First-principles data

| Crystal | Symmetry | System | Functional | Remark | Result |
|---|---|---|---|---|---|
| free-standing θ-Al2O3(100) slab (C2/m) with 6 cation layers | - | indexed on a 11.8 × 2.9 × 5.6 Å cell, 2×1 cell, with 2 NH3 taken up on each face per 33 Å² cell | r2SCAN+rVV10 | not checked against measurements | average Bader charge on the cations of cation plane 1, counting inwards from the surface (mean of the two sides) 2.50 e; average Bader charge on the cations of cation plane 2, counting inwards from the surface (mean of the two sides) 2.51 e; average Bader charge on the cations of cation plane 3, counting inwards from the surface (mean of the two sides) 2.51 e |
| CHCHC* dissociation to CCHC* + H* at the (211) surface of iridium | - | - | harmonic transition-state theory on rev-vdW-DF2 | this method missed its lab check on barriers | log₁₀ of the forward rate constant kf (s⁻¹) at 200 °C 1.1; log₁₀ of the forward rate constant kf (s⁻¹) at 300 °C 3.3; log₁₀ of the forward rate constant kf (s⁻¹) at 400 °C 4.8; common logarithm of the rate constant of the back reaction in s⁻¹ per site, at 300 °C and unit coverages 5.1 |
| zinc-blende GeSi | - | N_Ge center, ordered model, neutral, 1 unpaired electron, N relaxed off the site, 1e20 defects/cm³ | HSE06 (partly with r2SCAN force constants) + T-matrix and Boltzmann transport | the same calculation in r2SCAN missed its lab check; leaves out scattering by the defect's spin or reorientation; from a small supercell, whose images affect the defect strongly; the real, disordered material conducts heat much less well | mode-averaged phonon-defect scattering rate at 0.5 THz with only the interatomic force constants (IFCs) perturbed 0.025 ns⁻¹; mode-averaged phonon-defect scattering rate at 1 THz with only the interatomic force constants (IFCs) perturbed 0.46 ns⁻¹; mode-averaged phonon-defect scattering rate at 1.5 THz with only the interatomic force constants (IFCs) perturbed 3.2 ns⁻¹; mode-averaged phonon-defect scattering rate at 2 THz with only the interatomic force constants (IFCs) perturbed 21 ns⁻¹; mode-averaged phonon-defect scattering rate at 3 THz with only the interatomic force constants (IFCs) perturbed 68 ns⁻¹; mode-averaged phonon-defect scattering rate at 4 THz with only the interatomic force constants (IFCs) perturbed 100 ns⁻¹ |
| Nb5Ni4P4 | #87 | r2SCAN structure | r2SCAN + SOC | - | Sharvin conductance per unit area through the (001) plane 0.344 ×10¹⁵ S/m²; Sharvin conductance per unit area through the (100) plane 0.302 ×10¹⁵ S/m²; Sharvin conductance per unit area through the (110) plane 0.307 ×10¹⁵ S/m²; Sharvin conductance per unit area through the (101) plane 0.338 ×10¹⁵ S/m²; Sharvin conductance per unit area through the (111) plane 0.333 ×10¹⁵ S/m² |
| third intermediate in the aqueous cleavage of the Sb-O bond of Sb(OH)2-OSb(OH)2 (a cluster model of the native oxide of a III-V compound of Sb) by acid hydrolysis with H3O⁺ | - | 3 further explicit waters, etchant at 1 mol/L, associative path; at this point: adduct | B3LYP-D4/C-PCM | - | interatomic distance r(Sb-O) for the bond to the departing group 2.595 Å |
| HCN* dissociation to CN* + H* at the (111) surface of copper | - | - | rev-vdW-DF2 | not checked against measurements | reaction energy for separately adsorbed reactants and products -0.33 eV |
| β-Si3N4(0001) with surface densities of 6.0 nm⁻² for NH2 and 6.0 nm⁻² for NH | - | band of the scissor of NH2 bonded to Hf and Si (3 modes per cell) at the reacting site before the step N-HfCl3* + NH3 → N-HfCl2(NH2)* + HCl (earlier: HfCl4 binds at N-H and loses Cl as HCl), 1.5 nm² cell | rev-vdW-DF2 | not checked against measurements | surface-normal component of the infrared intensity per cell 28 km/mol |
| beta-gallium oxide | #12 | V_Ga center, on the Ga site with 4 O neighbours at a mean 1.84 Å, net spin 2 μB at charge -1 and 1 μB at charge -2, in a metastable form at charge -1 | HSE06 | one charge is never the lowest (negative U); such energies were too low in their lab check | vertical photoluminescence energy for electron capture at charge -1 1.30 eV; vertical absorption energy for exciting an electron from the defect at charge -2 to the conduction band 3.74 eV |